Calculated properties

| Compound | Symmetry | System | Method | Remark | Result |
|---|---|---|---|---|---|
| PtGeSb | P21/c | (010) surface, 12.9 Å film | r²SCAN | - | surface energy per unit area 1.12 J m⁻² |
| W4Mo5 (110) surface | I4/mmm | 13.3 Å slab | vdW-DF-C09 | - | near-Fermi-level density of states (DOS, window half-width ≈ 0.2 eV) 0.686 states/eV per atom |
| NbW4CrN6 | P-6m2 | neutral Va_W (site 2 of 2), 48 atoms per supercell, pure elements as reference | GGA-PBEsol | not the ground state; doubtful | ΔEf -0.85 eV |
| Ti2TaCo3 (001) surface | Imma | 5.9 Å slab | GGA-PBEsol | - | near-Fermi-level density of states (DOS, window half-width ≈ 0.2 eV) 0.993 states/eV per atom |
| Y5Sn3 | I4/mcm | - | HSE | - | near-Fermi-level density of states (DOS, window half-width ≈ 0.4 eV) 0.768 states/eV per atom |
| ScZrZn3 | - | slab cut parallel to the (010) plane, ~13 Å thick, indexed on the ordered crystal's axes | WC | - | calculated bandgap 0.00 eV |
| Hf3ZrC2Sn2 (11-20) surface | P3m1 | 8.3 Å slab | GGA-PBEsol | - | work function Φ 3.68 eV |
| MoRh2 | Pnma | Pt substituting for Rh (site 1 of 2), 1 in 16 | HSEsol | - | near-Fermi-level density of states (DOS, window half-width ≈ 0.4 eV) 0.503 states/eV per atom |